r2SCAN molecular dynamics gives one impact of a neutral 50 eV Ar atom on Cu(111) without adsorbates (incident along the normal, aimed at a point 0.1 Å from the highest Cu atom, on a line that passes 0.10 Å from Cu at the top and 1.36 Å from Cu 2.1 Å below the top, slab at 0 K, depths below the host's highest atom, negative above it) (remark: one trajectory, not a mean) a PE gain (t = 0.8 fs) of -0.03 eV, a PE gain (t = 5 fs) of -0.02 eV, a PE gain (t = 9.2 fs) of 0.15 eV, a PE gain (t = 13.4 fs) of 1.35 eV, a PE gain (t = 17.8 fs) of 14.72 eV and a PE gain (t = 20.9 fs) of 31.80 eV.
r2SCAN molecular dynamics predicts that one impact of a neutral 15 eV Ar atom on bare Si(100), with buckled dimers (p(2×2)) (incident along the normal, aimed at a point 0.1 Å from the middle of the widest gap between the top atoms, on a line that passes 2.00 Å from Si 1.4 Å below the top and 0.10 Å from Si 2.7 Å below the top, slab at 0 K, depths below the host's highest atom, negative above it) (remark: one trajectory, not a mean) has a PE gain (t = 87.7 fs) of 8.49 eV, a PE gain (t = 212.7 fs) of 9.10 eV, a PE gain (t = 338.7 fs) of 9.31 eV, a PE gain (t = 464.7 fs) of 8.35 eV, a PE gain (t = 587.7 fs) of 6.53 eV and a PE gain (t = 629.7 fs) of 5.16 eV.
r2SCAN molecular dynamics predicts that one impact of a neutral 8 eV He atom on W(100) without adsorbates (incident along the normal, on a line that passes 1.27 Å from W at the top and 1.01 Å from W 1.5 Å below the top, slab at 0 K, depths below the host's highest atom, negative above it) (remark: one trajectory, not a mean) has a PE gain (t = 19.6 fs) of 4.37 eV, a PE gain (t = 24.9 fs) of 4.85 eV, a PE gain (t = 34.2 fs) of 2.41 eV, a PE gain (t = 41.9 fs) of 0.98 eV, a PE gain (t = 49 fs) of 0.41 eV and a PE gain (t = 55.8 fs) of 0.25 eV.
r2SCAN molecular dynamics gives the recoil ejection of GeCl from the surface of Si0.5Ge0.5(100)-(2×1), with one Cl on each dimer atom (kick along the outward normal to the group GeCl as a whole, which has 2 Ge-Ge and 1 Ge-Si bonds to the surface and whose Ge lies 2.05 Å below the highest atom, 1.22 nm² cell at 0 K, one trajectory after a recoil of 7.011 eV) a PE gain (t = 171.98 fs) of 5.40 eV and a PE gain (t = 215.7 fs) of 5.48 eV.
r2SCAN molecular dynamics predicts that one impact of a neutral 6.8 eV Xe atom on Pt(111) without adsorbates (incident at 30° from the normal, on a line that passes 1.00 Å from Pt at the top and 1.90 Å from Pt at the top, slab at 0 K, depths below the host's highest atom, negative above it) (remark: one trajectory, not a mean) has a PE gain (t = 118.4 fs) of 3.21 eV, a PE gain (t = 160.4 fs) of 2.91 eV, a PE gain (t = 196.4 fs) of 2.84 eV, a PE gain (t = 232.4 fs) of 2.72 eV, a PE gain (t = 304.4 fs) of 2.26 eV and a PE gain (t = 340.4 fs) of 1.59 eV.
r2SCAN molecular dynamics gives the recoil ejection of Cl from the surface of initially bare TiN(100), then modified (N replaced by 3 Cl: 1.4 per nm²) (kick along the outward normal to the Cl atom, which has 4 Cl-Ti bonds to the surface and lies 0.95 Å below the highest atom, 0.71 nm² cell at 0 K, one trajectory after a recoil of 4.784 eV) (remark: the fragment may still share charge with the slab where its flight was stopped) a PE gain (t = 10.17 fs) of 0.43 eV, a PE gain (t = 21.81 fs) of 1.33 eV, a PE gain (t = 35.2 fs) of 2.23 eV, a PE gain (t = 48.24 fs) of 2.87 eV, a PE gain (t = 65.08 fs) of 3.39 eV and a PE gain (t = 87.53 fs) of 3.70 eV.
r2SCAN molecular dynamics predicts that one impact of a neutral 5 eV Ar atom on graphite (0001) (incident at 45° from the normal, on a line that passes 1.90 Å from C at the top and 0.92 Å from C at the top, slab at 0 K, depths below the host's highest atom, negative above it) (remark: the total energy wasn't well conserved; one trajectory, not a mean) has a PE gain (t = 1.3 fs) of -0.03 eV, a PE gain (t = 15.6 fs) of 0.08 eV, a PE gain (t = 28.6 fs) of 0.58 eV, a PE gain (t = 44.2 fs) of 1.62 eV, a PE gain (t = 46.8 fs) of 1.73 eV and a PE gain (t = 62.4 fs) of 1.79 eV.
r2SCAN molecular dynamics predicts that the recoil ejection of O from the surface of bare MgO(100) (kick along the outward normal to the O atom, which has 5 O-Mg bonds to the surface and is outermost, 1.41 nm² cell at 0 K, one trajectory after a recoil of 11.16 eV) has a PE gain (t = 49.08 fs) of 8.89 eV and a PE gain (t = 60.08 fs) of 9.18 eV.